DFT results

Calculations on the neutral nitrogen interstitial (N_i) in TaNb2Ir [P42/mmc, no. 131] (32-site supercell, all Δμ = 0 relative to the elemental phases) with r2SCAN meta-GGA (remark: doubtful: the cell's symmetry or starting geometry may have kept it from a lower structure) yield a formation enthalpy of 0.41 eV. With r2SCAN meta-GGA, we obtain for NbNi4Al [F-43m] a unit cell dimension a of 6.637 angstrom, a ρ of 8.058 g/cm³, an average distance from each atom to its closest neighbor of 2.480 angstrom and a mean bond length at the Nb site for 16-fold coordination of 2.782 angstrom. With mBEEF, we obtain for a phosphorus dopant on an oxygen site (PO) in BaIn2O4 [I41/amd, no. 141] (1 in every 16 substituted) (remark: doubtful: it includes the strain energy of another functional's geometry) a substitution energy E_sub of 5.29 eV. With r2SCAN meta-GGA, we obtain for MnSbS2Cl (010) [Pnma, no. 62] (7.5 Å slab) (remark: not the ground state) a surface energy per unit area of 0.35 J/m^2. With r2SCAN+D3(BJ)-ATM, we obtain for a rhodium dopant on a sulfur site (RhS) (site 2 of 3) in TiS3 (titanium trisulphide) [P21/m, no. 11] (1 in every 24 substituted) a total magnetization of the cell of 1.044 μ_B and a largest atomic spin magnetic moment of 0.698 μ_B. Calculations on the (100) surface of MoCo3Ni4 [I4/mmm] (3.5 Å film) with GGA-PBEsol (remark: doubtful) yield a work function φ of 4.90 eV. With DFT-LDA, we obtain for PtAg (0001) [P-3m1, no. 164] (9.5 Å slab) a work function φ of 5.16 eV. With r2SCAN meta-GGA, we obtain for Nb substituting for Hg in stannite Cu2HgGeS4 [I-42m] (1 in 5) a unit cell dimension a of 5.489 angstrom, a cell parameter along the c axis of 10.53 angstrom, an average nearest-neighbor distance at the 4-coordinate dopant site of 2.405 angstrom and a ΔV_atom/V_atom of -0.292 %. Calculations on Sn5CdTe6 [C2/m, no. 12] with PET-MAD-S 1.6 (machine-learned potential) yield a VRH shear modulus G of 19.74 GPa, a VRH Young's modulus of 50.75 GPa, a highest Γ-point phonon frequency of the simulation cell of 118.6 cm^-1, a Hill-averaged Poisson ratio of 0.285, a speed of sound (longitudinal, polycrystalline) of 3.202 km s⁻¹ and a speed of sound (shear waves, polycrystal) of 1.755 km s⁻¹. Calculations on HfMnO4 (010) [P2/c, no. 13] (5.1 Å slab) with HSE06 hybrid DFT (remark: not the ground state) yield a calculated bandgap of 2.83 eV. With PET-OMat-S (machine-learned potential), we obtain for Sr3RuC4 [C2/m, no. 12] a K0 of 56 GPa. Calculations on CaPb3Mo2O10 [Pmm2] with rev-vdW-DF2 (remark: doubtful) yield a hole effective mass (harmonic mean over directions) of 1.216 m0. Calculations on a neutral aluminum-site vacancy (VAl) in InGa2AlP4 [P3m1, no. 156] (calculated in a cell of 32 atoms) with vdW-DF-C09 (remark: doubtful: the moment doesn't fit the electron count, so bands are partly filled on this k-mesh) yield a calculated widest gap in the density of states around EF of 0.734 eV and a calculated occupied-unoccupied gap of 0.000 eV. With GGA-PBEsol, we obtain for Ag3AuHg2O8 [P-1, no. 2] a CBM effective mass of 1.23 m0. With GGA-PBEsol, we obtain for a neutral lead-site vacancy (VPb) (next to 2 Se and 4 Te) in Pb6SSe2Te3 [P1, no. 1] (calculated in a cell of 24 atoms) an avg. 1NN radial relaxation around the defect (+ outward, − inward) of -0.048 angstrom and a displacement d_max of the most displaced host atom of 0.309 angstrom. Calculations on a manganese dopant on a zinc site (MnZn) (site 3 of 3) in 6H-zinc(II) sulfide (1 in every 18 substituted) with r2SCAN meta-GGA yield a unit cell dimension a of 3.817 angstrom, a cell parameter along the c axis of 18.73 angstrom, an average nearest-neighbor distance at the 4-coordinate dopant site of 2.395 angstrom and a ΔV_atom/V_atom of 0.631 %.